DFT results

Crystal  Symmetry  System  Theory  Remark  Result
Zr2B  R3m  (11-20) surface, 4.8 Å film  PBEsol  doubtful: the cells may differ in a second way, such as a distortion that only some of them made, so their differences needn't come from the stated change  electron work function 3.3 eV
PtPd12Bi3  P4/mmm  neutral Pt antisite on the Pd site (PtPd) (site 3 of 5), 32-atom cell  r²SCAN  -  avg. 1NN radial relaxation around the defect (+ outward, − inward) 0.000 Å; largest displacement magnitude among host-lattice atoms 0.014 Å
BaPdO3  C2/m  -  MACE-MPA-0+D3(BJ) (machine-learned potential)  -  ΔH_f -1.6 eV atom⁻¹
In7AlAs3Sb5  P3m1  neutral interstitial Sb (Sb_i), 48-atom cell, from the pure elements  r²SCAN  -  E_f 2.4 eV
InGaBSb3  Imm2  -  PBEsol  -  softest optical mode frequency at q = 0 (negative if unstable) 35.90 cm-1
MgCdZn2S4  I-42m  Zn-site Al (AlZn), 1 in 8  r²SCAN  -  lattice constant a 5.583 Å; lattice parameter c 11.26 Å; average distance from the dopant site to its 4 nearest neighbors 2.296 Å; relative change in volume per atom 1.204 %
InGaNAs  Pmc21  -  PET-OMAD-S (machine-learned potential)  -  volume per atom 19 Å3/atom
Cu2In2Sb  C2/m  -  HSE06  doubtful: it includes the strain energy of another functional's geometry  ΔH_f 0.1 eV atom⁻¹
BaZnCl4 (001)  Pbcn  10.2 Å film  r2SCAN+D4  -  surface energy 0.3 J/m^2
ZrPtSe2Te2  P3m1  Se-site Bi (BiSe) (next to 3 Zr), 1 in 8  HSE06+D3(BJ)  -  DOS near E_F (about ±0.4 eV) 0.174 states/eV per atom
GaAlBi2 (11-20)  R3m  9.0 Å film  PBEsol  -  ionization potential 4.2 eV
Co2Pd  P-62m  (10-10) surface, 3.9 Å film  HSEsol  -  calculated energy band gap 0.0 eV
BeZn2S3 (010)  Imm2  21.9 Å film  r²SCAN  -  surface energy 0.6 J/m^2
SrPtGa3  Cmcm  -  MACE-MPA-0 (machine-learned potential)  -  ΔH_f -0.7 eV atom⁻¹
HfTi2Al4 (101)  I4/mmm  16.6 Å film  LDA  -  electron work function 4.6 eV
Ca3PdZn8  C2/m  -  r²SCAN  -  lattice constant a 9.335 Å; length of lattice vector b 5.387 Å; lattice parameter c 9.186 Å; density ρ 5.726 g/cm^3; ⟨d_NN⟩ 2.753 Å; lattice parameter β (conventional cell) 109.7 degrees
Mg2Sc3Ni2 (110)  Cmmm  10.8 Å film  HSE06  -  DOS near E_F (about ±0.2 eV) 0.588 states/eV per atom; spin polarisation near the Fermi level 14.86 %; maximum atom-resolved spin moment 0.648 Bohr magnetons
Nb2Si (101)  I4/mcm  5.9 Å film  LDA  -  electron work function 4.1 eV
ScCuSe2  -  slab model of the (110) surface, about 11 Å thick (on the ordered crystal's own axes), with Te for the outermost Se  r²SCAN  -  ionization potential 5.2 eV
Ag3Sb  P63/mmc  -  r2SCAN-L  -  DOS near E_F (about ±0.4 eV) 0.287 states/eV per atom
Sr2ScO3Cl  P4/nmm  -  HSE06  -  volume per atom 17 Å3/atom
TiFe2Zn20  Fd-3m  -  r2SCAN-L  -  volume per atom 14 Å3/atom
LaRhSn2  Cmcm  -  OFR2  -  DOS near E_F (about ±0.2 eV) 0.482 states/eV per atom
Ti4MoRh11  Amm2  close pair  MS0  -  DOS near E_F (about ±0.4 eV) 0.730 states/eV per atom